formula & system & theory & remark & result \\
\hline
amorphous SiO$_2$ surface bearing 4.1 OH groups per nm² & reaction AlH3(NMe3) → AlH3* + NMe3 (AlH3(NMe3) = trihydrido(trimethylamine)aluminium) at a full inhibitor layer of (dimethylamino)trimethylsilane (bound by SiMe3(NMe2) + H* → SiC3H9* + C2H7N; 2.8 per nm²), 1.45 nm² cell & HSE06-D3(BJ)//r2SCAN+rVV10 & not checked against measurements; one patch of a glass that a learned potential made; the slab has a lower form & energy of the separated products relative to the separated reactants 0.61 eV \\
bare amorphous HfO2 & tricarbonyl(trimethylenemethane)ruthenium adsorbed on a full inhibitor layer of aniline (bound by aniline → C6H6N* + H*; 1.7 per nm²), less one molecule per cell,, 1.19 nm² cell, gas at 10 Pa & transition-state theory on HSE06-D3(BJ)//r2SCAN+rVV10 & not checked against measurements; one patch of a glass that a learned potential made; the reference layer relaxed to a lower form; with estimated vibrations & log10(equilibrium coverage) of the molecularly adsorbed species at 250 °C, as a fraction of sites and with reactions neglected -3.3 \\
bare W(110) & (cyclopentadienyl)tris(dimethylamido)zirconium adsorbed on a full inhibitor layer of (dimethylamino)trimethylsilane (bound by SiMe3(NMe2) → SiC5H14N* + ½ H2; 2.0 per nm²), less one molecule per cell,, 1.48 nm² cell & rev-vdW-DF2//r2SCAN+rVV10 & not checked against measurements & molecular adsorption energy (negative if bound) -1.78 eV \\
clean (100) surface of TiN & reaction C6H5S* + H2 → PhSH + H* at a full inhibitor layer of benzenethiol (bound by PhSH → C6H5S* + ½ H2; 2.8 per nm²), 1.78 nm² cell & r2SCAN+rVV10 & - & H–S separation at the saddle point for the bond that forms 1.45 Å; transition-state distance of the cleaved H-H bond 1.42 Å; S–Ti separation at the saddle point for the bond that breaks 2.63 Å; lower bound on the imaginary frequency of the transition state 644 1/cm; zero-point energy correction to the transition-state energy relative to the separated reactants 0.05 eV \\